First-principles data

Q: What does PBE give for a (110) thin film of NiFe (thickness ≈ 9 Å, indexed as {100} in the underlying cubic cell, Al substituted for the outermost Fe)?
A: The mean density of states in a window of roughly ±0.2 eV centred on EF is 0.790 states/eV per atom and the maximum local spin moment is 2.606 μ_B.

Task: estimate the SevenNet-0 (machine-learned potential) result for BeZn₂SSe₂ [P3m1].
Answer: formation energy -0.71 eV atom⁻¹

Q: What does AM05 give for HfTaSi₄ [Pmma] (remark: doubtful: it includes the strain energy of another functional's geometry)?
A: The formation energy is -0.53 eV atom⁻¹.

Q: What does HSE06@PBE give for Ga₃PSb₂ (100) [Imm2] (8.3 Å slab)?
A: The VBM depth below vacuum is 5.10 eV.

Q: What does PBE give for WTa₂Al₉ [Fmmm]?
A: The atomic volume is 15.6 Å³ per atom.

Task: estimate the PBEsol result for a sheet of Ge4SeS3.
Answer: electron affinity 3.46 eV

Task: estimate the PBE+D3(BJ) result for InGa₃Se₄ [P3m1].
Answer: a-axis length 3.832 angstrom and c-axis length 16.18 angstrom

Q: What does HSE06 give for HfSiO₄ [F-43m]?
A: The computed minimum direct band gap is 6.291 eV.

Task: estimate the PBEsol result for MoFeP (100) [Pnma] (11.7 Å slab) (remark: doubtful).
Answer: mean density of states in a window of roughly ±0.2 eV centred on EF 0.970 states/eV per atom

Q: What does AM05 give for Ga₄Al₂P₃N₃ [C222] (remark: doubtful)?
A: The average electronic part of the relative permittivity is 8.831 and the isotropically averaged refractive index n(λ → ∞) is 2.972.

Task: estimate the optB86b-vdW result for W-site Sc in WTiSe₄ [P-6m2] (1-in-4 replacement).
Answer: mean density of states in a window of roughly ±0.4 eV centred on EF 0.533 states/eV per atom

Q: What does PBE give for neutral antisite Ni on the Si sublattice in ScNi₂Si₂ [I4/mmm] (25-site supercell)?
A: The mean density of states in a window of roughly ±0.4 eV centred on EF is 0.684 states/eV per atom.

Task: estimate the PBE+D3(BJ) result for HfTaS₂Te₂ [P2/m].
Answer: average layer spacing d_avg 6.394 angstrom

Q: What does PBE+U give for rutile-type VF₂ (001) (8.2 Å slab)?
A: The net magnetization is 1.00 μB per atom.

Task: estimate the PBEsol result for Se-site Cl (next to 1 Bi and 2 Sb) in a sheet of BiSbSe₂Te (1-in-8 replacement) (remark: doubtful).
Answer: E_vac − EF 4.64 eV

Q: What does r2SCAN give for TiNbCN [P-6m2]?
A: The a-axis length is 3.617 angstrom and the c-axis length is 12.95 angstrom.